| Compound | Symmetry | Case | Theory | Remark | Result |
|---|---|---|---|---|---|
| Nb$_3$V$_2$N$_5$ | C2/m | - | GGA-PBE | not the ground state | density of states within about 0.2 eV of the Fermi level 0.629 states/eV per atom; spin polarisation near the Fermi level 27.42 %; largest spin moment on one atom 0.729 μB |
| TiPdAlAs | Pmn21 | +1.6% uniaxial strain along [010] | r²SCAN | - | density of states within about 0.2 eV of the Fermi level 0.555 states/eV per atom |
| Ti2Cl3I3 | Amm2 | +1% uniaxial strain along [100], other dimensions held | optB88-vdW | doubtful | density of states within about 0.2 eV of the Fermi level 0.518 states/eV per atom |
| TaMoSe$_3$Te | - | freestanding sheet | WC | - | density of states within about 0.2 eV of the Fermi level 0.561 states/eV per atom |
| Ti$_3$Bi | P6$_3$/mmc | +2% biaxial strain in (0001), no Poisson relaxation | AM05 | - | density of states within about 0.2 eV of the Fermi level 1.665 states/eV per atom |
| SrPbNb$_2$O$_6$ | P4/mmm | - | optB88-vdW | - | density of states within about 0.2 eV of the Fermi level 0.311 states/eV per atom |
| ScY | P$\bar{6}$m2 | same cell size and shape as DyY | GGA-PBE | - | density of states within about 0.2 eV of the Fermi level 2.081 states/eV per atom; mean Fermi velocity 2.305 10⁵ m/s |
| Mg$_7$Ti | P$\bar{6}$m2 | biaxial ε$_∥$ = +0.75%, (0001) plane | AM05 | - | density of states within about 0.2 eV of the Fermi level 0.674 states/eV per atom; spin polarisation near the Fermi level 6.56 %; largest spin moment on one atom 1.186 μB |
| TaMoCo$_2$ | Cmmm | sheared by +2.4% between the [001] and [100] axes | GGA-PBEsol | doubtful: the k-mesh, or the interpolation on it, may be too coarse | density of states within about 0.2 eV of the Fermi level 0.931 states/eV per atom; mean Fermi velocity 3.946 10⁵ m/s |
| B8 beryllium telluride | - | - | SCAN | - | density of states within about 0.2 eV of the Fermi level 0.138 states/eV per atom; energy relative to the zinc blende structure 546.5 meV/atom |
| NbWS2Se2 | P3m1 | - | PBE+D3(BJ) | - | density of states within about 0.2 eV of the Fermi level 0.463 states/eV per atom |
| NbWMoS$_6$ | Cm | +2% biaxial strain in (100), no Poisson relaxation | optB86b-vdW | - | density of states within about 0.2 eV of the Fermi level 0.317 states/eV per atom |